Simulation summary

| compound | symmetry | case | theory | remark | result |
|---|---|---|---|---|---|
| Si(111) functionalized with CH3 at one per top Si atom | - | one impact of a neutral 25 eV Ar atom, incident along the normal, on a line that passes 1.03 Å from H 2.3 Å above the top and 1.30 Å from H 2.3 Å above the top, slab at 0 K | r²SCAN | not checked against measurements; a longer run might end differently; one trajectory, not a mean | lasting energy change (of the relaxed slab holding the Ar and whatever left it, at rest, over the untouched slab and the free projectile) 6.79 eV |
| Ni(001)/Pca2_1-Hf0.5Zr0.5O2(001)/Ni(001) junction in short circuit | - | film thickness 10 cation planes, chemically ordered alloy, face-centered cubic nickel strained in-plane to match the film, atomically sharp interfaces, single-domain state, P measured from cubic fluorite | PBEsol with a finer k-mesh on r2SCAN+rVV10 geometries | the same calculation in r2SCAN+rVV10 missed its lab check; includes any change in the interface's bonding | change in the electron barrier on polarization switching (pointing away from the electrode minus toward it) -0.46 eV |
| rearranged form of amorphous HfO2 with F | - | recoil ejection of F from the surface, kick along the outward normal to the F atom, which has 2 F-Hf bonds to the surface and lies 1.66 Å below the highest atom, 1.19 nm² cell at 0 K, one trajectory after a recoil of 10.02 eV | r2SCAN molecular dynamics | a learned potential made the glass | kinetic energy of the F along the normal (at 55.55 fs) 1.87 eV; kinetic energy of the F along the normal (at 68.13 fs) 1.65 eV |
| Mo(cyclo[C(CH2)CHCHCHCHCH])(PhMe) adsorbed on Mo(110) precovered with 9.1 O per nm² | - | 1.75 nm² cell | RPBE//rev-vdW-DF2 | the same calculation in rev-vdW-DF2 missed its lab check on clean surfaces | formation energy (against Mo(s), CH4(g) and H2(g)) 17.84 eV |
| the reaction Al(CH3)3Cl* → Al(CH3)2Cl* + CH3* on Al-terminated NiAl(100) | - | - | harmonic transition-state theory on rev-vdW-DF2 | this method missed its lab check on barriers | log10 of the backward rate constant in s⁻¹ (300 °C, per site at unit coverages) 3.0 |
| polar orthorhombic (Pca21) HfO2 with Ce on 12.5% of the cation sites | - | (111) film at +2% biaxial strain, one quasi-random Hf28Ce4O64 cell, lowest unconstrained path found for polarization reversal in 32 formula units | GGA-PBEsol | not checked against measurements | switching barrier 29.9 meV per formula unit |
| zinc-blende GeSi | - | N at an interstitial site (N(i)), ordered cell, defect charge +1 | HSE | rough, as its electronic state depends on the k-points | distance from N to Si (the 2 nearest Si) 1.76 Å; stretching force constant between N and Si (the 2 nearest Si) 14.9 eV/Å²; distance from N to Ge (the nearest Ge) 1.84 Å; stretching force constant between N and Ge (the nearest Ge) 16.8 eV/Å² |
| gaseous Hf(O)H | - | name: hydridooxohafnium | CCSD(T)//ωB97X-D3(BJ) | - | adiabatic electron affinity 1.69 eV |
| reaction Ir(C2H4)2(acac)* → Ir(CH3C(O)CHC(CH2)O)(C2H4)2* + H* on Ir(100) | - | acac: acetylacetonate | harmonic transition-state theory on r2SCAN+rVV10//rev-vdW-DF2 | the same calculation in rev-vdW-DF2 missed its lab check on barriers; it probably has a faster way to split | log10 of the forward rate constant in s⁻¹ (200 °C) 9.0; log10 of the forward rate constant in s⁻¹ (300 °C) 9.7; log10 of the forward rate constant in s⁻¹ (400 °C) 10.2; log10 of the reaction probability per collision from the gas (300 °C) 0.0 |
| the reaction Al(CH3CH(CH2)CH3)I2* → AlI2* + CH3CH(CH2)CH3* on Al/Cu-terminated η2-CuAl(001) (axes b < c < a) | - | - | harmonic transition-state theory on r2SCAN+rVV10//rev-vdW-DF2 | the same calculation in rev-vdW-DF2 missed its lab check on barriers | log10 of the forward rate constant in s⁻¹ (200 °C) 5.8; log10 of the forward rate constant in s⁻¹ (300 °C) 6.9; log10 of the forward rate constant in s⁻¹ (400 °C) 7.7; log10 of the backward rate constant in s⁻¹ (300 °C, per site at unit coverages) 8.8; log10 of the reaction probability per collision from the gas (300 °C) 0.0 |
| a-InGaZnO (In:Ga:Zn = 2:3:1) | - | In atom (bonded to 5 O; 3.86 Å from the defect) at an O vacancy (charge +2; the missing O was bonded to 2 Ga and 1 Zn; nearest metals Zn at 2.2 Å, In at 2.5 Å, Ga at 2.7 Å, Ga at 3.0 Å and Zn at 3.2 Å) | r²SCAN | not checked against measurements; a learned potential made the glass; without the cell's charged background, about 0.2 eV higher per unit of positive charge; with the core hole its sign may differ | initial-state In 1s binding-energy shift (relative to its element's mean in the defect-free film) 0.14 eV; initial-state In 1s binding-energy shift (relative to the same atom without the defect) 0.20 eV |
| alpha-aluminum(III) oxide | - | Al-site As (As(Al)), spin state with total moment 1 μB for defect charge -1 and 0 μB for defect charge -2 | HISS | - | mass-weighted displacement ΔQ between the charge states (-1/-2) 2.89 amu^½ Å; largest displacement of an atom between the charge states (-1/-2) 0.35 Å |
| Ge–O bond cleavage in Ge(OH)F2-OSiH3 (a cluster model of SiGe oxide) by H3PO4 in aqueous solution | - | associative pathway, 3 additional explicit waters, etchant concentration 1 mol/L | B3LYP-D4/C-PCM | this method missed its lab check | Gibbs energy rise at 25 °C (between the two points that set ωB97M-V's barrier) 40.3 kJ/mol |
| α-cristobalite SiO2(101) surface with 4.9 single silanol groups/nm² | - | reaction O-H* + Pd(acac)2 → O-Pd(acac)* + Hacac (first ligand exchange), simulation box cross-sectional area: 1.63 nm2 | transition-state theory on HSE06-D3(BJ)//r2SCAN+rVV10 | r2SCAN+rVV10 missed its lab check on barriers; the products lie above the transition state | log10 of the rate constant of crossing the barrier in s⁻¹ (from the adsorbed state, 100 °C) -2.6; log10 of the rate constant of crossing the barrier in s⁻¹ (from the adsorbed state, 200 °C) 0.5; log10 of the rate constant of crossing the barrier in s⁻¹ (from the adsorbed state, 300 °C) 2.6; log10 of the rate constant of crossing the barrier in s⁻¹ (from the adsorbed state, 400 °C) 4.1 |
| amorphous Ga-Zn-O with Ga:Zn = 2:1 | - | O atom (bonded to 1 Ga and 3 Zn at 1.91 to 2.02 Å), quenched, defect-free, sample ID 4 | r²SCAN | such values missed their lab check; a learned potential made the glass | quadrupole coupling C_Q of ¹⁷O 2.46 MHz; field-gradient asymmetry η 0.54 |
| hafnium zirconate | Pc, monoclinic | F–Y defect pair (F(O)–Y(Zr)), ordered alloy, lowest-energy configuration for each charge state | HSE | not checked against measurements | change in formation energy at a hydrostatic volume change of -1.5% (charge -2, Fermi level at the valence band top) 216 meV; change in formation energy at a hydrostatic volume change of +1.5% (charge -2, Fermi level at the valence band top) -198 meV; change in formation energy at -2% biaxial strain in the (001) plane (charge -2, Fermi level at the valence band top) 154 meV; change in formation energy at +2% biaxial strain in the (001) plane (charge -2, Fermi level at the valence band top) -150 meV; change in formation energy at -1% strain under uniaxial stress along [100] (charge -2, Fermi level at the valence band top) -14 meV; change in formation energy at +1% strain under uniaxial stress along [100] (charge -2, Fermi level at the valence band top) 15 meV |